First-principles data

Within r²SCAN+rVV10, C14H16CoN6O4S2 (P-1) is found to have a mean atoms-in-molecules (AIM) basin volume for Co of 9.0 Å³, a mean atoms-in-molecules (AIM) basin volume for C of 9.7 Å³, a mean atoms-in-molecules (AIM) basin volume for O of 17.1 Å³, a mean atoms-in-molecules (AIM) basin volume for N of 15.7 Å³, a mean atoms-in-molecules (AIM) basin volume for H of 4.3 Å³ and a mean atoms-in-molecules (AIM) basin volume for S of 30.4 Å³.

Within r²SCAN+rVV10, Ba2GaTiSe5 (Cmc21) is found to have a mean atoms-in-molecules (AIM) basin volume for Ba of 26.3 Å³, a mean atoms-in-molecules (AIM) basin volume for Ga of 14.5 Å³, a mean atoms-in-molecules (AIM) basin volume for Ti of 11.5 Å³ and a mean atoms-in-molecules (AIM) basin volume for Se of 33.5 Å³.

Within r²SCAN, YMg2Al6 (P6/mmm) is found to have a mean atoms-in-molecules (AIM) basin volume for Y of 16.2 Å³, a mean atoms-in-molecules (AIM) basin volume for Mg of 6.7 Å³ and a mean atoms-in-molecules (AIM) basin volume for Al of 24.1 Å³.

A-site-ordered spinel CuInCr4S8 was studied in r²SCAN, where its mean atoms-in-molecules (AIM) basin volume for Cu equals 14.4 Å³, its mean atoms-in-molecules (AIM) basin volume for In equals 18.1 Å³, its mean atoms-in-molecules (AIM) basin volume for Cr equals 9.7 Å³ and its mean atoms-in-molecules (AIM) basin volume for S equals 23.0 Å³.

TiCu4ZnAl2 (P4/mmm) was studied in r²SCAN, where its mean atoms-in-molecules (AIM) basin volume for Ti equals 10.3 Å³, its mean atoms-in-molecules (AIM) basin volume for Cu equals 16.0 Å³, its mean atoms-in-molecules (AIM) basin volume for Zn equals 12.5 Å³ and its mean atoms-in-molecules (AIM) basin volume for Al equals 9.2 Å³.

Within r²SCAN, YSc2Au4Si4 (Immm) is found to have a mean atoms-in-molecules (AIM) basin volume for Y of 15.9 Å³, a mean atoms-in-molecules (AIM) basin volume for Sc of 11.1 Å³, a mean atoms-in-molecules (AIM) basin volume for Au of 22.4 Å³ and a mean atoms-in-molecules (AIM) basin volume for Si of 17.1 Å³.

Within r²SCAN, scandium sesquiselenide (Sc2Se3) (R-3) is found to have a mean atoms-in-molecules (AIM) basin volume for Sc of 10.8 Å³ and a mean atoms-in-molecules (AIM) basin volume for Se of 33.9 Å³.

KZrS2 (R-3m) was studied in r²SCAN, where its mean atoms-in-molecules (AIM) basin volume for K equals 19.7 Å³, its mean atoms-in-molecules (AIM) basin volume for Zr equals 13.7 Å³ and its mean atoms-in-molecules (AIM) basin volume for S equals 28.3 Å³.

CaTiRuO6 (P-3) was studied in r²SCAN, where its mean atoms-in-molecules (AIM) basin volume for Ca equals 12.2 Å³, its mean atoms-in-molecules (AIM) basin volume for Ti equals 6.9 Å³, its mean atoms-in-molecules (AIM) basin volume for Ru equals 9.3 Å³ and its mean atoms-in-molecules (AIM) basin volume for O equals 14.0 Å³.

Within r²SCAN+rVV10, V3Te4Se2 (C2/m) is found to have a mean atoms-in-molecules (AIM) basin volume for V of 11.0 Å³, a mean atoms-in-molecules (AIM) basin volume for Te of 32.3 Å³ and a mean atoms-in-molecules (AIM) basin volume for Se of 28.8 Å³.

Within r²SCAN, NiRh4Pt7 (P-3m1) is found to have a mean atoms-in-molecules (AIM) basin volume for Ni of 10.6 Å³, a mean atoms-in-molecules (AIM) basin volume for Rh of 13.8 Å³ and a mean atoms-in-molecules (AIM) basin volume for Pt of 15.5 Å³.

Within r²SCAN, La2Ag2Sn (P4/mbm) is found to have a mean atoms-in-molecules (AIM) basin volume for La of 24.6 Å³, a mean atoms-in-molecules (AIM) basin volume for Ag of 25.5 Å³ and a mean atoms-in-molecules (AIM) basin volume for Sn of 34.5 Å³.

ScRhSn4 (I4/mcm) was studied in r²SCAN, where its mean atoms-in-molecules (AIM) basin volume for Sc equals 12.6 Å³, its mean atoms-in-molecules (AIM) basin volume for Rh equals 20.1 Å³ and its mean atoms-in-molecules (AIM) basin volume for Sn equals 25.9 Å³.

NbNiRu (Amm2) was studied in r²SCAN, where its mean atoms-in-molecules (AIM) basin volume for Nb equals 12.8 Å³, its mean atoms-in-molecules (AIM) basin volume for Ni equals 12.5 Å³ and its mean atoms-in-molecules (AIM) basin volume for Ru equals 16.4 Å³.

Within r²SCAN, Sr3Pd7Ga2 (R-3m) is found to have a mean atoms-in-molecules (AIM) basin volume for Sr of 18.4 Å³, a mean atoms-in-molecules (AIM) basin volume for Pd of 21.6 Å³ and a mean atoms-in-molecules (AIM) basin volume for Ga of 13.8 Å³.

Within r²SCAN, MgPd2 (C2/m) is found to have a mean atoms-in-molecules (AIM) basin volume for Mg of 5.5 Å³ and a mean atoms-in-molecules (AIM) basin volume for Pd of 20.3 Å³.

YbAl2 (Fd-3m) was studied in r²SCAN, where its mean atoms-in-molecules (AIM) basin volume for Yb equals 17.3 Å³ and its mean atoms-in-molecules (AIM) basin volume for Al equals 21.3 Å³.

MnFe4Si3 (Amm2) was studied in r²SCAN, where its mean atoms-in-molecules (AIM) basin volume for Mn equals 11.1 Å³, its mean atoms-in-molecules (AIM) basin volume for Fe equals 11.1 Å³ and its mean atoms-in-molecules (AIM) basin volume for Si equals 12.5 Å³.

Within r²SCAN+rVV10, TlSbO3 (P6322) is found to have a mean atoms-in-molecules (AIM) basin volume for Tl of 30.2 Å³, a mean atoms-in-molecules (AIM) basin volume for Sb of 9.2 Å³ and a mean atoms-in-molecules (AIM) basin volume for O of 15.0 Å³.

Within r²SCAN+rVV10, orthorhombic caesium calcium iodide is found to have a mean atoms-in-molecules (AIM) basin volume for Cs of 41.2 Å³, a mean atoms-in-molecules (AIM) basin volume for Ca of 14.4 Å³ and a mean atoms-in-molecules (AIM) basin volume for I of 55.2 Å³.

Within r²SCAN, Ti5NbIn4 (P4/mmm) is found to have a mean atoms-in-molecules (AIM) basin volume for Ti of 13.5 Å³, a mean atoms-in-molecules (AIM) basin volume for Nb of 22.3 Å³ and a mean atoms-in-molecules (AIM) basin volume for In of 24.9 Å³.

Within r²SCAN+rVV10, Ag2SbTe2Se (Cmc21) is found to have a mean atoms-in-molecules (AIM) basin volume for Ag of 23.5 Å³, a mean atoms-in-molecules (AIM) basin volume for Sb of 28.5 Å³, a mean atoms-in-molecules (AIM) basin volume for Te of 35.1 Å³ and a mean atoms-in-molecules (AIM) basin volume for Se of 30.1 Å³.

Within r²SCAN, Ti3WRh2 (P4/mmm) is found to have a mean atoms-in-molecules (AIM) basin volume for Ti of 9.6 Å³, a mean atoms-in-molecules (AIM) basin volume for W of 21.1 Å³ and a mean atoms-in-molecules (AIM) basin volume for Rh of 20.3 Å³.

Within r²SCAN, Sr5PtAu (P21/m) is found to have a mean atoms-in-molecules (AIM) basin volume for Sr of 32.7 Å³, a mean atoms-in-molecules (AIM) basin volume for Pt of 54.0 Å³ and a mean atoms-in-molecules (AIM) basin volume for Au of 55.9 Å³.